DFT results

formula & symmetry & case & theory & electron work function [eV] \\
\hline
SnC & R-3m, rhombohedral & (11-20) slab, t_film = 5.3 Å & r2SCAN & 3.95 \\